Simulation summary

compound & space group & case & theory & result \\
\hline
CaMnSe2 & R-3m & - & r2SCAN & Ca phonon band center 178 cm-1; Mn phonon band center 113 cm-1; Se phonon band center 128 cm-1 \\
ZnInAlS4 & I-4 & temperature: 300 K & r2SCAN & phonon frequency below which 50% of the heat is carried for a grain size of 100 nm 55 cm-1; phonon frequency below which 90% of the heat is carried for a grain size of 100 nm 90 cm-1 \\
CaY2O4 & Fd-3m & - & r2SCAN & specific heat at constant volume at 298 K 0.507 kJ/(kg K) \\
wurtzite-derived Mg2PN3 & - & temperature: 600 K & r2SCAN & median phonon MFP for thermal transport 32 nm; median group velocity vg of the heat carriers 5.4 km/s; τ_median of heat-conducting phonons 5.7 ps \\
Ca6TiO8 & Fm-3m & temperature: 300 K & r2SCAN & cubic force at classical thermal amplitudes (% of harmonic) 14; four-phonon percentage of the total scattering rate of heat-carrying phonons 4; tunnelling contribution as a percentage of thermal conductivity 7 \\
KNaLaNbO5 & P4/nmm & temperature: 300 K & r2SCAN & κph ∥ a 3.2 W/mK; κ_lat (b axis) 3.2 W/mK; c-axis phonon thermal conductivity kph 2.1 W/mK \\
lanthanum orthoantimonate (LaSbO4) & C2/c & - & r2SCAN & √⟨u_a²⟩ of La at 298 K 0.066 Å; b-axis RMS displacement of La at 298 K 0.068 Å; root-mean-square displacement of lanthanum along the c axis at 298 K 0.073 Å; √⟨u_a²⟩ of Sb at 298 K 0.058 Å; b-axis RMS displacement of Sb at 298 K 0.063 Å; root-mean-square displacement of antimony along the c axis at 298 K 0.052 Å \\
HfZr3O8 & I-42m & n-type conduction & PBEsol on HSE06 bands & transport effective mass along the a axis at room temperature 0.69 m₀; conductivity effective mass along the c axis at room temperature 2.2 m₀ \\